formula; symmetry; system; method; theoretical Eg [eV]
Sr2Y2O5; C2/m, No. 12; -; HSE; 4.87
Sr2NiCuSb2; P-6m2, No. 187; (0001) plane strained biaxially by -2.4%; HSE; 0.00